Computed values

- cubic Ta-Mo compound TaMo3 (No. 225): PET-OMat-S (machine-learned potential) formation energy -0.11 eV per atom
- orthorhombic Mo-Cu compound MoCu3 (No. 59), using the MoNi3 cell parameters: DFT-PBEsol mean distance to the nearest neighbour 2.439 Å, mean distance from the Cu site to its 12 nearest neighbours 2.526 Å
- monoclinic SnBr2I2 (No. 15): PET-OMAD-S+D3(BJ) (machine-learned potential) (remark: without LO-TO splitting) highest zone-center phonon 257 cm⁻¹
- monoclinic Y4CuSeS2 (No. 10): TM formation energy -1.57 eV per atom
- Sr8InN4 (R-3m): DFT (LDA) (remark: doubtful: it includes the strain energy of another functional's geometry) formation energy -0.84 eV per atom
- orthorhombic zinc tin phosphide ZnSnP14 (No. 62), -1.5% [010] uniaxial strain: PET-MAD-S 1.6 (machine-learned potential) volume 21.2 Å³ per atom
- orthorhombic uranium tungsten boride UWB4 (No. 65): DFT-PBEsol spin polarisation near the Fermi level 9.59 %, largest spin moment on one atom 0.455 μB
- LiNbO3-type LiTaO3: r2SCAN-L computed smallest direct gap 3.927 eV; vs lab value: smallest direct gap 4.9 eV (298 K)
- orthorhombic Sc-Ni-Zn compound Sc2Ni2Zn (No. 71), biaxial ε∥ = -2.25%, (010) plane: DFT (r2SCAN) longest distance from Zn to its first shell of neighbours 2.463 Å, strain normal to the (010) plane 2.016 %
- orthorhombic Si2N2O (No. 36), under +2.4% shear between [100] and [001]: DFT (r2SCAN) energy relative to the unstrained cell 1.388 meV/atom, shear stress 1.533 GPa
- MgHgS2 (Pmc21): DFT (r2SCAN) hole mass (harmonic mean over directions) 0.567 m_e
- monoclinic Rb2TeBr2Cl2I2 (No. 12), -3% [010] uniaxial strain: GLLB-SC (remark: doubtful) electron effective mass 0.64 electron masses